Computed values

- amorphous In-Ga-Zn oxide (In:Ga:Zn = 2:1:3), In atom (bonded to 5 O; 3.51 Å from the defect) at interstitial H (charge -1; as a hydroxyl; nearest metals Zn at 2.3 Å, Zn at 2.3 Å, Zn at 2.5 Å, Zn at 2.6 Å and Zn at 2.8 Å): HSE06 on r2SCAN geometries (remark: such values missed their lab check, which had only other elements; a learned potential made the glass; metals trap two of the electrons, and in HSE06 such forms are almost never as stable as charge +1; includes a lasting rearrangement of the glass) ¹¹⁵In quadrupolar coupling constant C_Q 222 MHz
- a-In–Ga–Zn–O with cation ratio In:Ga:Zn = 5:1:6, In atom (bonded to 6 O; 3.68 Å from the defect) at interstitial H (charge -1; as a hydroxyl; nearest metals In at 2.7 Å, Zn at 2.7 Å, Ga at 2.8 Å, Zn at 2.8 Å and Zn at 3.3 Å): LAK on r2SCAN geometries (remark: such values missed their lab check, which had only other elements; a learned potential made the glass; it may ionize in a larger cell; metals trap two of the electrons, and in HSE06 such forms are almost never as stable as charge +1; the sign means little, as η is near 1) ¹¹⁵In quadrupolar coupling constant C_Q -162 MHz
- a-In2O3, In atom (bonded to 5 O at 2.08 to 2.14 Å), undefected host, quenched structure no. 7: r2SCAN (remark: such values missed their lab check, which had only other elements; a learned potential made the glass) ¹¹⁵In quadrupolar coupling constant C_Q 217 MHz, EFG asymmetry parameter η 0.47
- amorphous In-Zn oxide (In:Zn = 1:2), In atom (bonded to 5 O; to 6 O without the defect; 3.16 Å from the defect) at interstitial H (charge -1; as a hydroxyl; nearest metals Zn at 2.5 Å, Zn at 2.6 Å, Zn at 2.7 Å, Zn at 2.8 Å and Zn at 2.9 Å): LAK on r2SCAN geometries (remark: such values missed their lab check, which had only other elements; a learned potential made the glass; it may ionize in a larger cell; metals trap two of the electrons, and in HSE06 such forms are almost never as stable as charge +1; includes a lasting rearrangement of the glass) ¹¹⁵In quadrupolar coupling constant C_Q -200 MHz
- amorphous In-Ga-Zn oxide (In:Ga:Zn = 4:1:1), In atom (with a share of the trapped electrons; neighbours O at 2.16, 2.16, 2.21, 2.23 and 2.26 Å; nearest metal Ga at 2.93 Å; 3.87 Å from the defect) at interstitial H (charge -1; as a hydroxyl; nearest metals In at 2.4 Å, Ga at 2.5 Å, In at 2.5 Å, In at 2.6 Å and Zn at 2.7 Å): r2SCAN (remark: such values missed their lab check, which had only other elements; a learned potential made the glass; it may ionize in a larger cell; metals trap two of the electrons, and in HSE06 such forms are almost never as stable as charge +1; includes a lasting rearrangement of the glass) ¹¹⁵In quadrupolar coupling constant C_Q 114 MHz, EFG asymmetry parameter η 0.27
- a-In–Ga–Zn–O with cation ratio In:Ga:Zn = 2:1:2, In atom (bonded to 6 O at 2.12 to 2.32 Å), undefected host, quenched structure no. 7: r2SCAN (remark: such values missed their lab check, which had only other elements; a learned potential made the glass) ¹¹⁵In quadrupolar coupling constant C_Q 86 MHz, EFG asymmetry parameter η 0.08
- a-In–Ga–Zn–O with cation ratio In:Ga:Zn = 2:3:1, In atom (bonded to 4 O; to 5 O without the defect; 2.25 Å from the defect) at an O vacancy (charge +2; the missing O was bonded to 4 In; nearest metals In at 2.0 Å, In at 2.3 Å, In at 2.3 Å, In at 2.4 Å and Ga at 3.8 Å): r2SCAN (remark: such values missed their lab check, which had only other elements; a learned potential made the glass; includes a lasting rearrangement of the glass) ¹¹⁵In quadrupolar coupling constant C_Q -263 MHz, EFG asymmetry parameter η 0.81
- a-In-Zn-O (cation ratio In:Zn = 2:1), In atom (bonded to 5 O; to 6 O without the defect; 3.00 Å from the defect) at an O vacancy with one H 2.8 Å away (charge -1; as H on metal; the missing O was bonded to 3 In; the metals nearest to the vacant site are In at 1.4 Å, Zn at 2.0 Å, Zn at 2.4 Å, In at 2.5 Å and Zn at 3.2 Å): r2SCAN (remark: such values missed their lab check, which had only other elements; a learned potential made the glass; the structure isn't a minimum in HSE06; it may ionize in a larger cell; metals trap two of the electrons, and in HSE06 such forms are almost never as stable as charge +1) ¹¹⁵In quadrupolar coupling constant C_Q 212 MHz, EFG asymmetry parameter η 0.22
- a-In-Zn-O (cation ratio In:Zn = 1:3), In atom (bonded to 6 O; to 4 O without the defect; 2.60 Å from the defect) at interstitial H (charge +1; as a hydroxyl; nearest metals Zn at 2.4 Å, Zn at 2.5 Å, In at 2.6 Å, In at 2.9 Å and Zn at 2.9 Å): r2SCAN (remark: such values missed their lab check, which had only other elements; a learned potential made the glass; includes a lasting rearrangement of the glass) ¹¹⁵In quadrupolar coupling constant C_Q -221 MHz, EFG asymmetry parameter η 0.89
- underdense amorphous InGaZnO4 of density 4.75 g/cm³, In atom (with a share of the trapped electrons; neighbours O at 2.07, 2.30 and 2.31 Å; nearest metal In at 2.80 Å; 1.41 Å from the defect) at an O vacancy with one H 3.0 Å away (charge -1; as H on metal; the missing O was bonded to 2 In and 1 Zn; the metals nearest to the vacant site are In at 1.4 Å, In at 2.4 Å, Zn at 2.6 Å, Ga at 3.1 Å and In at 3.7 Å): HSE06 on r2SCAN geometries (remark: such values missed their lab check, which had only other elements; a learned potential made the glass; metals trap two of the electrons, and in HSE06 such forms are almost never as stable as charge +1) ¹¹⁵In quadrupolar coupling constant C_Q -429 MHz, EFG asymmetry parameter η 0.15
- a-In-Zn-O (cation ratio In:Zn = 1:1), In atom (bonded to 5 O; 3.36 Å from the defect) at an O vacancy holding one H (charge -1; as H on metal; the missing O was bonded to 1 In and 2 Zn; nearest metals Zn at 1.8 Å, In at 2.4 Å, Zn at 2.4 Å, In at 3.4 Å and Zn at 3.7 Å): HSE06 on r2SCAN geometries (remark: such values missed their lab check, which had only other elements; a learned potential made the glass; it may ionize in a larger cell; metals trap two of the electrons, and in HSE06 such forms are almost never as stable as charge +1) ¹¹⁵In quadrupolar coupling constant C_Q 121 MHz
- a-In-Ga-O (cation ratio In:Ga = 2:1), In atom (bonded to 6 O; 2.90 Å from the defect) at an O vacancy with one H 4.3 Å away (charge -1; as H on metal; the missing O was bonded to 2 In and 1 Ga; the metals nearest to the vacant site are In at 1.8 Å, In at 2.0 Å, In at 2.2 Å, In at 2.3 Å and In at 3.8 Å): HSE06 on r2SCAN geometries (remark: such values missed their lab check, which had only other elements; a learned potential made the glass; it may ionize in a larger cell; metals trap two of the electrons, and in HSE06 such forms are almost never as stable as charge +1) ¹¹⁵In quadrupolar coupling constant C_Q -296 MHz
- a-In–Ga–Zn–O with cation ratio In:Ga:Zn = 1:4:1, In atom (bonded to 5 O at 1.99 to 2.55 Å), undefected host, quenched structure no. 3: r2SCAN (remark: such values missed their lab check, which had only other elements; a learned potential made the glass) ¹¹⁵In quadrupolar coupling constant C_Q -343 MHz, EFG asymmetry parameter η 0.55
- a-In–Ga–Zn–O with cation ratio In:Ga:Zn = 10:1:1, In atom (bonded to 5 O at 2.07 to 2.22 Å), undefected host, quenched structure no. 5: HSE06 on r2SCAN geometries (remark: such values missed their lab check, which had only other elements; a learned potential made the glass) ¹¹⁵In quadrupolar coupling constant C_Q 180 MHz
- amorphous In-Ga oxide (In:Ga = 3:1), In atom (bonded to 6 O at 2.09 to 2.37 Å), defect-free, quenched sample 6: HSE06 on r2SCAN geometries (remark: such values missed their lab check, which had only other elements; a learned potential made the glass) ¹¹⁵In quadrupolar coupling constant C_Q 117 MHz
- a-In–Ga–Zn–O with cation ratio In:Ga:Zn = 4:2:3, In atom (bonded to 4 O and 1 H; to 4 O without the defect; 2.03 Å from the defect) at an O vacancy holding one H (charge -1; as H on metal; the missing O was bonded to 2 In and 2 Zn; nearest metals In at 1.7 Å, In at 2.1 Å, Zn at 2.3 Å, Zn at 2.3 Å and In at 3.2 Å): LAK on r2SCAN geometries (remark: such values missed their lab check, which had only other elements; a learned potential made the glass; metals trap two of the electrons, and in HSE06 such forms are almost never as stable as charge +1) ¹¹⁵In quadrupolar coupling constant C_Q -338 MHz
- amorphous In-Ga-Zn oxide (In:Ga:Zn = 1:1:2), In atom (bonded to 6 O; 3.15 Å from the defect) at an O vacancy with one H 3.1 Å away (charge -1; as H on metal; the missing O was bonded to 1 In, 1 Ga and 2 Zn; the metals nearest to the vacant site are In at 1.7 Å, In at 2.1 Å, Zn at 2.2 Å, Ga at 2.7 Å and Zn at 3.2 Å): LAK on r2SCAN geometries (remark: such values missed their lab check, which had only other elements; a learned potential made the glass; metals trap two of the electrons, and in HSE06 such forms are almost never as stable as charge +1; includes a lasting rearrangement of the glass) ¹¹⁵In quadrupolar coupling constant C_Q -267 MHz
- a-In-Zn-O (cation ratio In:Zn = 5:1), In atom (bonded to 5 O; 4.00 Å from the defect) at an O vacancy (charge +2; the missing O was bonded to 3 In; nearest metals In at 1.9 Å, In at 2.0 Å, In at 2.2 Å, In at 3.7 Å and In at 3.9 Å): HSE06 on r2SCAN geometries (remark: such values missed their lab check, which had only other elements; a learned potential made the glass) ¹¹⁵In quadrupolar coupling constant C_Q 237 MHz
- amorphous In-Ga oxide (In:Ga = 1:1), In atom (bonded to 4 O and 1 H; to 5 O without the defect; 1.84 Å from the defect) at interstitial H (charge -1; as H on metal; nearest metals Ga at 1.7 Å, In at 1.8 Å, Ga at 2.7 Å, In at 3.1 Å and Ga at 3.3 Å): LAK on r2SCAN geometries (remark: such values missed their lab check, which had only other elements; a learned potential made the glass; usually not the lowest form at this charge; includes a lasting rearrangement of the glass) ¹¹⁵In quadrupolar coupling constant C_Q -264 MHz
- a-In–Ga–Zn–O with cation ratio In:Ga:Zn = 3:1:1, In atom (bonded to 5 O; 2.83 Å from the defect) at interstitial H (charge +1; as a hydroxyl; nearest metals In at 2.6 Å, In at 2.6 Å, In at 2.6 Å, Ga at 2.7 Å and In at 2.8 Å): r2SCAN (remark: such values missed their lab check, which had only other elements; a learned potential made the glass; includes a lasting rearrangement of the glass) ¹¹⁵In quadrupolar coupling constant C_Q -250 MHz, EFG asymmetry parameter η 0.74
- a-In-Ga-O (cation ratio In:Ga = 1:2), In atom (bonded to 6 O at 2.11 to 2.47 Å), undefected host, quenched structure no. 5: r2SCAN (remark: such values missed their lab check, which had only other elements; a learned potential made the glass) ¹¹⁵In quadrupolar coupling constant C_Q 282 MHz, EFG asymmetry parameter η 0.27
- a-In-Ga-O (cation ratio In:Ga = 1:5), In atom (bonded to 4 O; 3.21 Å from the defect) at interstitial H (charge +1; as a hydroxyl; nearest metals Ga at 2.3 Å, Ga at 2.5 Å, Ga at 2.7 Å, In at 2.9 Å and In at 3.1 Å): HSE06 on r2SCAN geometries (remark: such values missed their lab check, which had only other elements; a learned potential made the glass) ¹¹⁵In quadrupolar coupling constant C_Q -386 MHz
- amorphous In-Ga-Zn oxide (In:Ga:Zn = 3:1:2), In atom (bonded to 6 O; 3.81 Å from the defect) at an O vacancy (charge +2; the missing O was bonded to 2 In, 1 Ga and 1 Zn; nearest metals In at 2.0 Å, Ga at 2.1 Å, In at 2.6 Å, Zn at 2.8 Å and Zn at 3.2 Å): r2SCAN (remark: such values missed their lab check, which had only other elements; a learned potential made the glass; includes a lasting rearrangement of the glass; the sign means little, as η is near 1) ¹¹⁵In quadrupolar coupling constant C_Q 159 MHz, EFG asymmetry parameter η 0.94
- a-In–Ga–Zn–O with cation ratio In:Ga:Zn = 1:2:1, In atom (neighbours O at 2.08, 2.16, 2.17, 2.23 and 2.27 Å; nearest metal Ga at 2.93 Å; 3.03 Å from the defect) at an O vacancy (charge +2; the missing O was bonded to 1 In, 1 Ga and 1 Zn; nearest metals Ga at 1.9 Å, Zn at 2.1 Å, In at 3.0 Å, In at 3.1 Å and In at 3.4 Å): LAK on r2SCAN geometries (remark: such values missed their lab check, which had only other elements; a learned potential made the glass; the structure isn't a minimum in HSE06; includes a lasting rearrangement of the glass) ¹¹⁵In quadrupolar coupling constant C_Q 298 MHz, EFG asymmetry parameter η 0.63
- amorphous In-Ga-Zn oxide (In:Ga:Zn = 2:1:1), In atom (bonded to 6 O at 2.04 to 2.53 Å), defect-free, quenched sample 8: r2SCAN (remark: such values missed their lab check, which had only other elements; a learned potential made the glass) ¹¹⁵In quadrupolar coupling constant C_Q -261 MHz, EFG asymmetry parameter η 0.72
- a-In–Ga–Zn–O with cation ratio In:Ga:Zn = 1:3:6, In atom (bonded to 5 O; 2.74 Å from the defect) at interstitial H (charge +1; as a hydroxyl; nearest metals Zn at 2.2 Å, Zn at 2.4 Å, Ga at 2.4 Å, In at 2.7 Å and Zn at 2.8 Å): r2SCAN (remark: such values missed their lab check, which had only other elements; a learned potential made the glass) ¹¹⁵In quadrupolar coupling constant C_Q -309 MHz, EFG asymmetry parameter η 0.13